At the r²SCAN level, Cu$_{2}$SiO$_{4}$ [P2/c] shows a maximum magnetic moment on an individual atom of 0.61 μB, a magnetic polarization J of 0.00 T and a lowest energy among non-FM spin configurations, referenced to FM of -28.3 meV per magnetic atom.
At the r2SCAN+U level, CuMgV$_{2}$O$_{6}$ [Amm2] shows a maximum magnetic moment on an individual atom of 0.74 μB, a magnetic polarization J of 0.00 T and a lowest energy among non-FM spin configurations, referenced to FM of -1 meV per magnetic atom.
At the r2SCAN+U level, MgNiZrO$_{4}$ [P1] (remark: the magnetic order is undecided) shows a maximum magnetic moment on an individual atom of 1.68 μB, a magnetic polarization J of 0.30 T and a lowest energy among non-FM spin configurations, referenced to FM of 0.0 meV per magnetic atom.
According to r2SCAN+rVV10, InAlNbTe$_{5}$ [P2] (remark: the magnetic order is undecided) has a maximum magnetic moment on an individual atom of 0.70 μB, a magnetic polarization J of 0.04 T and a lowest energy among non-FM spin configurations, referenced to FM of 0.0 meV per magnetic atom.